DFT results

* gaseous N(OH), name: hydroxonitrogen: PBE0-D3(BJ)//ωB97X-D3(BJ) (remark: not checked against measurements) vertical ionization energy 10.59 eV, adiabatic ionization potential 9.89 eV